Formula & System & Method & Remark & Result \\
\hline
MoO(OH)Cl$_{2}$* dissociation to MoO$_{2}$Cl$_{2}$* and H* on the Mo/N termination of β-Mo$_{2}$N(001) & - & harmonic transition-state theory on r²SCAN+rVV10//rev-vdW-DF2 & the same calculation in rev-vdW-DF2 missed its lab check on barriers & lg(k$_{fwd}$/s⁻¹) at 200 °C 2.7; lg(k$_{fwd}$/s⁻¹) at 300 °C 4.4; lg(k$_{fwd}$/s⁻¹) at 400 °C 5.6; 300 °C reverse rate constant per site at unit coverages, log10(k/s⁻¹) -2.1 \\
decomposition of surface-bound RuH(PF$_{3}$) to RuH* and PF$_{3}$* on Ru/Si-terminated CsCl-type RuSi (110) & - & harmonic transition-state theory on r²SCAN+rVV10//rev-vdW-DF2 & the same calculation in rev-vdW-DF2 missed its lab check on barriers & lg(k$_{fwd}$/s⁻¹) at 200 °C -0.3; lg(k$_{fwd}$/s⁻¹) at 300 °C 1.9; lg(k$_{fwd}$/s⁻¹) at 400 °C 3.5; 300 °C reverse rate constant per site at unit coverages, log10(k/s⁻¹) 5.2 \\
reaction TiF* + H* → Ti* + HF* on Si-terminated C54-TiSi2(111) & - & harmonic transition-state theory on optB88-vdW//rev-vdW-DF2 & the same calculation in rev-vdW-DF2 missed its lab check on barriers; the saddle is only one stage's, and another may be higher; DFT didn't follow the whole path; the saddle is mainly another motion than the bond's breaking & log10 of the forward rate constant in s⁻¹ at 200 °C, per site at unit coverages -10.4; log10 of the forward rate constant in s⁻¹ at 300 °C, per site at unit coverages -6.0; log10 of the forward rate constant in s⁻¹ at 400 °C, per site at unit coverages -2.9; 300 °C reverse rate constant per site at unit coverages, log10(k/s⁻¹) 13.0 \\
elementary step CH$_{3}$C(CH$_{3}$)OH* + * → CH$_{3}$C(CH$_{2}$)OH* + H* on Cu(111) & - & harmonic transition-state theory on RPBE//rev-vdW-DF2 & - & lg(k$_{fwd}$/s⁻¹) at 200 °C 13.0; lg(k$_{fwd}$/s⁻¹) at 300 °C 13.1; lg(k$_{fwd}$/s⁻¹) at 400 °C 13.1; 300 °C reverse rate constant per site at unit coverages, log10(k/s⁻¹) 8.4 \\
conversion of the ring species cyclo[C(CH$_{2}$)CCHCHCH]* to cyclo[C(CH)CCHCHCH]* with release of H* onto Al/Sc-terminated Al$_{3}$Sc(111) & - & harmonic transition-state theory on rev-vdW-DF2 & this method missed its lab check on barriers & lg(k$_{fwd}$/s⁻¹) at 200 °C 3.3; lg(k$_{fwd}$/s⁻¹) at 300 °C 5.1; lg(k$_{fwd}$/s⁻¹) at 400 °C 6.3; 300 °C reverse rate constant per site at unit coverages, log10(k/s⁻¹) 4.2 \\
reaction Ru(Me-amd)2(CO)2* + H* → Ru(Me-amd)(CO)2* + HMe-amd* on Ru(10-11) & HMe-amd: N,N'-dimethylacetamidine, Me-amd: N,N'-dimethylacetamidinate & harmonic transition-state theory on optB88-vdW//rev-vdW-DF2 & the same calculation in rev-vdW-DF2 missed its lab check on barriers; the saddle is only one stage's, and another may be higher; DFT didn't follow the whole path & log10 of the forward rate constant in s⁻¹ at 200 °C, per site at unit coverages -4.2; log10 of the forward rate constant in s⁻¹ at 300 °C, per site at unit coverages -1.0; log10 of the forward rate constant in s⁻¹ at 400 °C, per site at unit coverages 1.2; 300 °C reverse rate constant per site at unit coverages, log10(k/s⁻¹) -6.2 \\
Al(C$_{2}$H$_{5}$)F* dissociation to Al(C$_{2}$H$_{5}$)* + F* on the RhAl(110) surface exposing both Al and Rh & - & harmonic transition-state theory on r²SCAN+rVV10//rev-vdW-DF2 & the same calculation in rev-vdW-DF2 missed its lab check on barriers & lg(k$_{fwd}$/s⁻¹) at 200 °C 3.6; lg(k$_{fwd}$/s⁻¹) at 300 °C 5.3; lg(k$_{fwd}$/s⁻¹) at 400 °C 6.4; 300 °C reverse rate constant per site at unit coverages, log10(k/s⁻¹) 10.8 \\
reaction SiH4* → SiH3* + H* on Si-terminated ZrSi2(021) (axes c < a < b) & - & harmonic transition-state theory on RPBE//rev-vdW-DF2 & DFT didn't follow the whole path; the reactant is unbound in this method, so this means little & lg(k$_{fwd}$/s⁻¹) at 200 °C 9.3; lg(k$_{fwd}$/s⁻¹) at 300 °C 9.7; lg(k$_{fwd}$/s⁻¹) at 400 °C 10.0 \\